Calculated properties

Calculations on BaY3(BO3)4 (R32) with r²SCAN yield a centroid of the Ba-projected phonon DOS of 91 cm-1, a centroid of the Y-projected phonon DOS of 160 cm-1, a centroid of the B-projected phonon DOS of 854 cm-1 and a centroid of the O-projected phonon DOS of 444 cm-1. With r2SCAN+rVV10, we obtain for CsTbCdSe3 (Cmcm) a centroid of the Cs-projected phonon DOS of 55 cm-1, a centroid of the Tb-projected phonon DOS of 96 cm-1, a centroid of the Cd-projected phonon DOS of 110 cm-1 and a centroid of the Se-projected phonon DOS of 135 cm-1. Calculations on TiV3O8 (P1) with r2SCAN+U yield a centroid of the Ti-projected phonon DOS of 337 cm-1, a centroid of the V-projected phonon DOS of 326 cm-1 and a centroid of the O-projected phonon DOS of 441 cm-1. Calculations on indium orthoarsenate (Pnma) with r²SCAN yield a centroid of the In-projected phonon DOS of 162 cm-1, a centroid of the As-projected phonon DOS of 333 cm-1 and a centroid of the O-projected phonon DOS of 469 cm-1. With r²SCAN, we obtain for Sr3O2(SO4) (Cmc21) a centroid of the Sr-projected phonon DOS of 140 cm-1, a centroid of the S-projected phonon DOS of 664 cm-1 and a centroid of the O-projected phonon DOS of 439 cm-1. Calculations on CuAl2CrTi2S8 (Cm) with r²SCAN yield a centroid of the Cu-projected phonon DOS of 142 cm-1, a centroid of the Al-projected phonon DOS of 286 cm-1, a centroid of the Cr-projected phonon DOS of 219 cm-1, a centroid of the Ti-projected phonon DOS of 220 cm-1 and a centroid of the S-projected phonon DOS of 272 cm-1. With r²SCAN, we obtain for Gd3NCl6 (P-1) a centroid of the Gd-projected phonon DOS of 114 cm-1, a centroid of the N-projected phonon DOS of 484 cm-1 and a centroid of the Cl-projected phonon DOS of 163 cm-1. Calculations on SrIrTeO6 (P-31c) with r²SCAN yield a centroid of the Sr-projected phonon DOS of 128 cm-1, a centroid of the Ir-projected phonon DOS of 194 cm-1, a centroid of the Te-projected phonon DOS of 243 cm-1 and a centroid of the O-projected phonon DOS of 454 cm-1. Calculations on PbAc3Ga5O14 (P321) with r²SCAN yield a centroid of the Pb-projected phonon DOS of 142 cm-1, a centroid of the Ga-projected phonon DOS of 249 cm-1, a centroid of the Ac-projected phonon DOS of 96 cm-1 and a centroid of the O-projected phonon DOS of 421 cm-1. With r²SCAN, we obtain for SrAlGeH (P3m1) a centroid of the Sr-projected phonon DOS of 109 cm-1, a centroid of the Al-projected phonon DOS of 286 cm-1, a centroid of the Ge-projected phonon DOS of 153 cm-1 and a centroid of the H-projected phonon DOS of 1000 cm-1. With r²SCAN, we obtain for BiAlS2 (C2/c) a centroid of the Bi-projected phonon DOS of 56 cm-1, a centroid of the Al-projected phonon DOS of 280 cm-1 and a centroid of the S-projected phonon DOS of 258 cm-1. With r²SCAN, we obtain for MgTiIrGa (F-43m) a centroid of the Mg-projected phonon DOS of 285 cm-1, a centroid of the Ti-projected phonon DOS of 254 cm-1, a centroid of the Ir-projected phonon DOS of 114 cm-1 and a centroid of the Ga-projected phonon DOS of 171 cm-1.